First-principles data

## V_Ga near the interface of SiO2 on the polar faces of GaN, 6.0 Å into the GaN from interface 1, the Ga face, (0001), of GaN against SiO2, at a site bonded to 4 N
HSE results
remark: one site in one model; not converged with the cell's size; an unsure charge correction; this method missed its lab check; includes rebonding
trap energy ET − Ev in GaN band-edge reference, vertical transition -1 → -2: 2.49 eV
E_rel (q: -1 → -2, after the vertical transition): 0.70 eV
trap energy ET − Ev in GaN band-edge reference, vertical transition -2 → -1: 1.22 eV
E_rel (q: -2 → -1, after the vertical transition): 0.56 eV
total mass-weighted displacement, -1/-2: 9.1 amu^½ Å

## V_N near the Al0.5Ga0.5N/GaN(0001) interface, with the Al0.5Ga0.5N pseudomorphic, 4.2 Å into the GaN from interface 1, the Ga face, (0001), of GaN against Al0.5Ga0.5N, at a site bonded to 4 Ga
HSE results
remark: one site in one model; a metastable level; this method missed its lab check
trap energy ET − Ev in GaN band-edge reference, vertical transition +3 → +2: 1.47 eV
E_rel (q: +3 → +2, after the vertical transition): 0.95 eV
trap energy ET − Ev in GaN band-edge reference, vertical transition +2 → +3: -0.34 eV
E_rel (q: +2 → +3, after the vertical transition): 0.86 eV
total mass-weighted displacement, +3/+2: 3.9 amu^½ Å